Calculated properties

At the r²SCAN+rVV10 level, a shorted capacitor of polar (Pca21) Hf0.5Zr0.5O2 (001) between IrAl(110) electrodes (8 cation planes thick, ordered alloy, CsCl-type IrAl strained to fit the film, abrupt single-domain model, polarization counted from cubic fluorite, polarized from bottom to top, with one O vacancy in the outermost layer at the bottom interface, one per 79 Å², neutral cell, planes counted from the interface that the polarization points away from) (remark: not checked against measurements) shows an average Bader charge of the cations in cation plane 7 of 2.66 e and an average Bader charge of the cations in cation plane 8 of 2.44 e.
At the DFT (r2SCAN) level, a vacancy of N next to a vacancy of Si in beta-Si3N4 (P63/m) (on the N site with 3 Si neighbours at a mean 1.74 Å, net spin 1 μB at charge 0 and 0 μB at charge -1, in a metastable form at charge 0) (remark: from an extrapolated curve; such barriers missed their lab check, and real ones can be far lower) shows a classical hole-capture energy barrier from the crossing of the configuration-coordinate curves, initial charge -1 of 0.00 eV and an Eb (Marcus), hole capture, q = -1 of 0.00 eV.
At the r²SCAN-D4//ωB97X-D3(BJ) level, the reaction CoF2(NH2)(g) + e⁻ → CoF2⁺(g) + NH2(g) + 2e⁻ (remark: not checked against measurements) shows a thermodynamic threshold (T = 0 K) of 12.67 eV.
At the r²SCAN+rVV10 level, t-phase ZrO2 (P42/nmc) with 12.5% La (cation-site basis) and 3.12% compensating O vacancies (O-site basis) (polar-phase (001) in-plane lattice, ε∥ = -2%, this phase in its lowest-energy epitaxial orientation, single quasirandom Zr28La4O62 supercell) (remark: the tetragonal cell is distorted, and is tetragonal only on average) shows an average Bader charge of La of 2.14 e, an average Bader charge of Zr of 2.69 e and an average Bader charge of O of -1.35 e.
At the ωB97M-V with measured sublimation enthalpies and rev-vdW-DF2's formation energy of the solid level, the reaction Ni(iPr-dad)2(g) + SiH3CH3(g) → NiSi(s) + 11/3 CH3CCH(g) + 2 CH3CN(g) + 2 HCN(g) + 23/3 H2(g) (iPr-dad: 1,4-diisopropyl-1,4-diazabutadiene) (remark: this method missed its lab check) shows a reaction enthalpy at 298 K of 11.01 eV.
According to ωB97M-V//r²SCAN+rVV10, the etch step (*Si)Ge(OH)3 + H2O(g) → *SiH + Ge(OH)4(g) (H2O breaking the last Ge-Si back bond) on Si(111):H with one H per top Si (A = 1.15 nm² per surface cell) (remark: r2SCAN+rVV10 missed its lab check on barriers) has an intrinsic barrier from the adsorbed state of 2.11 eV, a transition state energy with respect to the separated reactants of 1.65 eV and a reverse activation barrier relative to the adsorbed products of 1.68 eV.
At the HSE06 on r²SCAN+rVV10 geometries level, an unsupported (100) nanosheet comprising 6 cationic layers of antipolar Pbca-HfO2 (orientation given for a 10.0 × 5.2 × 5.0 Å bulk cell, 1×2 slab cell, adsorbate-free) (remark: this method missed its lab check; the k-mesh can miss a band edge) shows an ionisation energy I from bulk Ev (mean of top and bottom faces) of 8.71 eV.
According to r²SCAN+rVV10 on rescaled rev-vdW-DF2 geometries, As in place of one Sc atom 0.2 Å below the Al/Sc-terminated Al3Sc(111) surface (As relaxes off the site) (remark: the same calculation in rev-vdW-DF2 missed its lab check on pure metals) has a ΔE for host + AsH3(g) → host with As in place of one Sc + 3/2 H2(g) + Sc(s) of 1.24 eV and a solute segregation energy (zero at the corresponding site 4.9 Å deep, negative where this site is more stable) of -1.44 eV.
At the DFT (r2SCAN) level, Nb at the Mo(110)/β-Si3N4(0001) coincidence interface (optimal segregation site, A = 1.05 nm² per solute, coincidence lattice of 15:2 surface meshes, azimuthal rotation 19.5°, Si3N4 strained by 3.6% and 1.5%) (remark: an idealized interface, with no sites tried inside the Si3N4) shows a smallest Nb-N spacing around the Nb solute of 2.14 angstrom, a smallest Nb-Mo spacing around the Nb solute of 2.75 angstrom, a q_Bader of the Nb solute of 1.04 e, a Hirshfeld spin moment of the Nb solute of 0.00 μ_B and a volume of the Voronoi polyhedron around the Nb solute of 16.2 Å³.
At the optB88-vdW//rev-vdW-DF2 level, Ti(NH3)Br* → TiBr* + NH3* on N/Ti-terminated TiN(100) (remark: this method puts whole depositions too far uphill) shows a ΔE_rxn (species adsorbed separately) of 0.35 eV.
According to optB88-vdW//rev-vdW-DF2, BH3/W(110) (remark: the same calculation in rev-vdW-DF2 missed its lab check) has an E_ads (negative if bound) of -2.96 eV.
According to r²SCAN+rVV10//rev-vdW-DF2, Ta(NH2)F* → Ta(NH)F* + H* on the N-terminated ε-TaN(10-11) surface (remark: the same calculation in rev-vdW-DF2 missed its lab check) has a barrier height from the adsorbed reactant to the transition state of 0.88 eV.
At the ωB97M-V//ωB97X-D3(BJ) level, gaseous Ti(OH)⁺ (triplet, cation of: hydroxotitanium) (remark: the singlet is spin-contaminated, so the true gap is probably about twice this) shows an Eel(S = 0) − Eel(S = 1) of 0.29 eV.
According to DFT (r2SCAN), Sc on Ta's site at the top of the slip by 1/2[1-11] on (110) in cubic tantalum (No. 229) (remark: not checked against measurements) has a ΔE_seg (site adjacent to the fault plane, nearest position, negative = segregation favored) of -0.296 eV and a change in fault energy per 1% of sites, estimated for a dilute random solid solution of -12.8 mJ/m².
According to rev-vdW-DF2, adsorbed cyclo-C(CH2CH3)CH2CH2CH2CH2CH2 on the (111) surface of molybdenum has a sum of net atomic Bader charges over the adsorbate of -0.46 e, a ΔWF on adsorption, 1.2 nm² per adsorbate of -0.60 eV and a wavenumber of the stiffest harmonic adsorbate mode of 3002 1/cm.
At the DFT (r2SCAN) level, InP (F-43m) with a substitutional silicon concentration of 1.2×10²¹ cm⁻³ (6.25% of the indium sublattice) (ordered neutral dopants, r2SCAN+rVV10 lattice parameters of the pristine host, spin-orbit coupling neglected) (remark: the same calculation in HSE06 missed its lab check) shows a calculated band gap change of the undoped host at the same electron concentration in a jellium background of -0.018 eV.